| Crystal | Space group | Case | Theory | Remark | Result |
|---|---|---|---|---|---|
| gas-phase ion-pair formation e⁻ + AcOMe → OAc⁻ + CH3⁺ + e⁻ | - | parent molecule: methyl acetate | B2GP-PLYP-D3(BJ)//ωB97X-D3(BJ) | not checked against measurements | thermodynamic threshold (T = 0 K) 10.22 eV |
| pseudomorphic Pd film on Pt(110) | - | 2 monolayers | r²SCAN+rVV10 | the program warned about an electronic state; the slab's magnetism may be an artefact | surface work function 4.70 eV; min. distance, first deposited layer to substrate platinum atoms 2.79 angstrom; Bader charge q per atom, first atomic layer 0.07 e; layer-resolved Hirshfeld spin moment per atom of the top layer, absolute value 0.35 Bohr magnetons; top-layer d-band centroid relative to the Fermi energy -1.82 eV |
| elementary step CHNC* + * → CH* + CN* on Ni(111) | - | - | RPBE//rev-vdW-DF2 | not checked against measurements | reaction energy with each species adsorbed separately -0.67 eV |
| adsorbate-free W (110) facet | - | Cl atom (in ClMoO2; bonded to Mo) of the adsorbed product of the step MoO2Cl2 → MoO2Cl* + Cl*, θ = 0.88 nm⁻² | RPBE ΔSCF on r²SCAN+rVV10 geometries | not checked against measurements; the product may have lower forms | ΔEB(Cl 2p3/2) relative to Mo-bonded Cl in MoO2Cl2 gas with the surface's pre-adsorption work function added -3.71 eV |
| bare amorphous HfO2 | - | etch step ClF3(g) → ClF (near the surface, with no covalent bond to it) + F (on 1 Hf) + F (on 1 O) (ClF3 breaking its Cl-F bond), 1.19 nm² cell | HSE06-D3(BJ)//r²SCAN+rVV10 | not checked against measurements; one patch of a glass that a learned potential made | product energy with respect to the separated reactants -2.48 eV |
| tellurantimony (Sb2Te3) | - | interstitial P atom, growth conditions chosen to minimise the dopant's formation energy, P chemical potential 0 eV referenced to the element | r²SCAN+rVV10 with HSE06 band edges | an unsure finite-size correction; a lower state may be missing; not checked against measurements | formation energy in the +1 charge state with the Fermi level at the valence band maximum 1.99 eV; formation energy in the -1 charge state with the Fermi level at the valence band maximum 1.96 eV; formation energy in the -3 charge state with the Fermi level at the valence band maximum 3.22 eV; midgap formation energy 1.75 eV |
| the reaction Ru(acac)* + O* → Ru(CH3C(O)CHC(CH2)O)* + OH* on Ru(10-11) | - | acac: acetylacetonate | r²SCAN+rVV10//rev-vdW-DF2 | this method puts whole depositions too far uphill; close to its periodic image, so may depend on the cell's size | reaction energy with each species adsorbed separately -0.07 eV |
| zinc blende InAs | F-43m | P replacing In, q = +2, without phonon-carrier scattering | HSE06 (partly with r²SCAN force constants) + T-matrix and Boltzmann transport | the same calculation in r2SCAN missed its lab check on dopants that give free carriers; the defect's scattering is probably a little low | defect concentration giving ΔκL/κL,0 = −10% at 300 K 1.6e+19 per cm³; defect concentration giving ΔκL/κL,0 = −50% at 300 K 2.8e+20 per cm³ |
| amorphous In-Ga-Zn-O (In:Ga:Zn = 4:2:3) | - | In atom (with a share of the trapped electrons; neighbours O at 2.11, 2.13, 2.14, 2.22 and 2.39 Å; nearest metal In at 2.99 Å; 2.27 Å from the defect) at an O vacancy (charge 0; the missing O was bonded to 3 In and 1 Zn; nearest metals In at 1.9 Å, In at 2.2 Å, Zn at 2.3 Å, In at 2.3 Å and Zn at 3.2 Å) | LAK on r²SCAN geometries | such values missed their lab check, which had only other elements; a learned potential made the glass; it may ionize in a larger cell; the sign means little, as η is near 1 | C_Q(¹¹⁵In) 103 MHz; η (EFG) 0.70 |
| W native oxide, modeled as a-WO3 with 4.1 OH/nm² | - | (1,3-cyclohexadiene)(p-cymene)ruthenium adsorbed, 1.46 nm² supercell | rev-vdW-DF2//r²SCAN+rVV10 | not checked against measurements; an electron probably moves on adsorption; one patch of a glass that a learned potential made; the adsorbed molecule is an ion | adsorption energy for molecular (undissociated) adsorption, negative if favourable -1.02 eV |
| sinoite (Si2N2O) | - | missing N atom, defect charge of +1 | r²SCAN | such values missed their lab check | initial-state shift in O 1s core-electron binding energy (ΔCEBE) from its perfect-crystal value, for a single atom 3.5 Å from the defect center 0.60 eV |
| Hg substituting for Al at the Σ5 (210)[001] symmetric tilt grain boundary in fcc Al | - | one Hg atom per 0.18 nm² of boundary, pulled along its normal at 0 K with the lateral lattice held, 32-site bicrystal 4.0 Å across at its narrowest with boundaries 15 Å apart, strain counted from the clean bicrystal's length, tension positive | r²SCAN | not fully relaxed | σn at ε = 12% 3.7 GPa |
| otherwise H-passivated Si(001)-2×1 surface | - | reaction SnH4(g) → SnH3* + H* (dissociative adsorption; SnH3 goes to the Ge atom and H to the Si atom) at the two atoms of one dimer (bare Si and bare Ge), 2.36 nm² surface cell | ωB97M-V//r²SCAN+rVV10 with a CCSD(T) cluster correction | not checked against measurements | pre-reaction adsorption energy, negative when bound -0.67 eV; E_rxn (product vs. separated reactants) -2.63 eV |
| Rh(acac)(cod) adsorbed on Rh(111) precovered with 2.5 CH3 per nm² | - | 1.57 nm² cell, acac: acetylacetonate, cod: 1,5-cyclooctadiene | rev-vdW-DF2 | this method missed its lab check on clean surfaces; the layer rearranges into a higher form than its reference, and a lower one may exist; the search may have missed a lower arrangement of the layer | E_ads (negative if bound) -2.51 eV; adsorption energy penalty vs. the clean surface (positive = weaker binding) 0.17 eV |
| amorphous In-Ga-Zn-O (In:Ga:Zn = 1:1:2) | - | O atom (neighbours Ga at 1.82 Å (which has 4 O), In at 2.09 Å (5 O), In at 2.13 Å (5 O); 2.74 Å from the defect) at an O vacancy (charge +2; the missing O was bonded to 1 In and 2 Ga; nearest metals In at 2.2 Å, Ga at 3.0 Å, Ga at 3.0 Å, Zn at 3.1 Å and Ga at 3.4 Å), broadened by 1 eV, energy scale aligned to the experimental peak of ZnO | r²SCAN with a full core hole | not checked against measurements; a learned potential made the glass | O K-edge absorption cross section at the 1st of 3 peaks 0.76 Mb; maximum cross-section σ_max of O K-edge absorption peak 2 of 3 0.89 Mb; O K-edge NEXAFS cross section at the 3rd of 3 maxima 0.78 Mb |
| slab of GaN(0001) passivated with NH2 on ¾ of its uppermost Ga atoms and NH3 on the remaining ¼ | - | etch step *Ga + *NH2 + HF(g) → *Ga-F + NH3(g) (HF turning NH2 into NH3), 1.05 nm² surface cell | rev-vdW-DF2//r²SCAN+rVV10 | not checked against measurements; a barrierless path may exist; a higher saddle may lie on the way; the polar slab has an unscreened field; the saddle covers only a later part of the step; the saddle covers only part of the step | reverse barrier from the adsorbed products 0.26 eV |
| heavily Ti-doped In2O3 (Ia-3) with 3.12% substitution on the In sublattice (9.5×10²⁰ cm⁻³) | - | charge-neutral periodic doping, site bonded to 6 oxygen atoms, cell fixed to the undoped r2SCAN lattice, dopant site symmetry 2, no spin-orbit interaction | TASK on r²SCAN geometries | the same calculation in HSE06 missed its lab check; another form is close in energy, and other methods may prefer it | Burstein–Moss shift of the undoped host at the same electron concentration in the rigid-band approximation 1.128 eV; optical mass for the same number of electrons added to the frozen bands of the undoped host 0.397 m₀; bare plasma energy for the same number of electrons in the rigid bands of the undoped host 1.82 eV |
| CuAu-type BiNa | - | geometry optimized at the r²SCAN level | r²SCAN + Boltzmann transport with a constant mean free path | not checked against measurements; without dispersion, so weakly bound layers or chains may lie too far apart; the lattice has imaginary phonons at 295 K in one or more functionals | orbital MR (B ⊥ I, Bλ = 100 T nm, three-axis average) 1.5 %; orbital MR (B ⊥ I, Bλ = 1000 T nm, three-axis average) 29 %; orbital LMR at B × MFP = 100 T nm (mean of three axes) 0.38 %; orbital LMR at B × MFP = 1000 T nm (mean of three axes) 6.0 % |
| adsorbate-free Mo (110) facet | - | C atom (in CO; bonded to O, and to 3 Mo of the surface) of the adsorbed product of the step Mo(CO)6 → Mo(CO)5* + CO*, θ = 0.89 nm⁻² | r²SCAN on r²SCAN+rVV10 geometries | the product may have lower forms | C Bader charge (ground state) 0.04 e; final-state Bader charge of C, including the core-hole charge -0.54 e; screening electrons gained by the adsorbate with the core hole (Bader count, which overstates charge transfer) 1.11 |
| amorphous indium zinc oxide with an atomic In:Zn ratio of 1:1 | - | O atom (of a hydroxyl; neighbours Zn at 1.96 Å (which has 4 O), Zn at 2.03 Å (5 O), Zn at 2.07 Å (5 O); H at 1.017 Å; 1.02 Å from the defect) at interstitial H (charge +1; as a hydroxyl; nearest metals Zn at 2.2 Å, Zn at 2.4 Å, Zn at 2.5 Å, In at 2.6 Å and In at 2.7 Å) | r²SCAN with a full core hole | such values missed their lab check; a learned potential made the glass; includes a lasting rearrangement of the glass | O K-edge absorption onset shift relative to the same atom without the defect 1.87 eV; E_centroid(with defect) − E_centroid(without defect) for the same atom's O K-edge absorption 0.91 eV |
| α-cristobalite SiO2(101) with 4.9 single silanols per nm² | - | band of the Hf-O stretch of OH bonded to Hf (mixed with the bend of OH bonded to Hf; the 2nd highest in wavenumber of 3 such; one mode per cell) at the reacting site before the step Hf-O-H* + ZrCl4 → Hf-O-ZrCl3* + HCl (earlier: HfCl4 binds at O-H and loses Cl as HCl, then H2O replaces the grafted group's Cl with OH, releasing HCl (three times)), 1.6 nm² cell | rev-vdW-DF2 | such values missed their lab check in r2SCAN+rVV10; less sure, as it couples to atoms that were held | harmonic vibrational wavenumber ν̃ 609 cm^-1 |
| Mo2N | I41/amd | interstitial Co atom | optB86b-vdW on r²SCAN geometries | not checked against measurements; the host's order may not be its lowest; the perfect host can distort, which makes this less sure; a lower, rearranged form of the interstitial may be missing | solution energy of Co relative to bulk Co 2.37 eV |
| ordered PtCd0.5Zn0.5 | P4/mmm | J ⟂ [100] within the (001) surface plane, single crystal, Fuchs-Sondheimer-type diffuse surfaces with p = 0 | r²SCAN + a Boltzmann size-effect model | not checked against measurements; its bulk resistivity comes from a calculation that missed its lab check | 295 K resistivity of a 5 nm-thick film 19.6 μΩ·cm; 295 K resistivity of a 10 nm-thick film 12.4 μΩ·cm; 295 K resistivity of a 20 nm-thick film 8.25 μΩ·cm |
| GaSb | F-43m | Mg_Ga at the (111) intrinsic stacking fault, defect charge of -1 | PBEsol on r²SCAN geometries | not checked against measurements | dopant segregation energy at the site closest to the fault plane, taken from the side of the polar fault with the lower dopant energy, negative values meaning segregation is favored -0.025 eV |
| β-Si3N4(0001) slab capped with 6.0 OH/nm² and 6.0 NH/nm² | - | etch step (*N)2(*NH)SiF + HF(g) + H2O(g) → (*N)2SiF2···*NH2 + H2O(g) (HF adding across the Si-N back bond (to *NH), with H2O as the proton's relay), 1.50 nm² surface cell | r²SCAN+rVV10 | the surface is metastable, as it has a lower form | ZPE(TS) − ZPE(adsorbed reactant) -0.03 eV; ZPE correction to the transition-state energy relative to the separated reactants 0.15 eV; zero-point energy correction to the co-adsorption energy of the two reactant molecules 0.18 eV; zero-point energy correction to the reaction energy from separated reactants to separated products 0.15 eV |
| cleavage of the SiCl2Br–Cl bond in gas-phase SiCl3Br | - | - | r²SCAN-D4//ωB97X-D3(BJ) | not checked against measurements | D_0 4.47 eV |
| m-HfO2 (space group P21/c) with substitutional Ta at 6.25% of cation sites and N at 3.12% of anion sites | - | cell and ions relaxed to zero stress, single Hf30Ta2O62N2 SQS cell | r²SCAN+rVV10 | not checked against measurements | average high-frequency dielectric constant ε∞ 4.74 |
| Ir | Fm-3m | in shear on (111) along [11-2], other stresses relaxed | r²SCAN | - | shear force per unit deformed area at 1.4% shear strain 2.94 GPa; shear force per unit deformed area at 3.5% shear strain 7.19 GPa; shear force per unit deformed area at 7% shear strain 13.4 GPa; shear force per unit deformed area at 10.5% shear strain 18.0 GPa |
| NiSi(101) surface | Pnma | outer planes as cut: Si/Si/Si/Ni at depths of 0.0/0.7/1.4/1.5 Å, axes: 5.2 × 3.4 × 5.6 Å | rev-vdW-DF2 | not checked against measurements | specific surface energy (at mid-range chemical potentials) 2.19 J m⁻²; specific surface energy (Si-poor limit) 2.31 J m⁻²; specific surface energy (Si-rich limit) 2.08 J m⁻² |
| reaction TiI4* + Si* → TiI3* + SiI* on Si-terminated C54-TiSi2(111) precovered with 8.8 Si per nm² | - | surface cell area 1.36 nm² | r²SCAN+rVV10//rev-vdW-DF2 | the same calculation in rev-vdW-DF2 missed its lab check on clean surfaces' barriers | activation energy Ea (reference: reactants adsorbed separately) 0.42 eV; change in transition-state energy from the clean surface, with both energies relative to the gas 1.21 eV |
| isolated system of one neutral carbon atom and one neutral scandium atom | - | lowest-energy electronic solution found, interaction potential in units of the bare nucleus–nucleus Coulomb energy | scalar-relativistic r²SCAN | not checked against measurements | screening function at an interatomic distance of 1.4 Å -0.000992; screening function at an interatomic distance of 1.5 Å -0.00213 |
| Si(100)-(2×1), with one H on each dimer atom, carrying the product of Si-H* + MoCl5 → Si-MoCl4* + HCl | - | reaction MoCl4* + H2 → MoHCl3* + HCl, 1.18 nm² supercell | r²SCAN+rVV10 | - | d(Mo–H) of the new bond in the product 1.66 angstrom |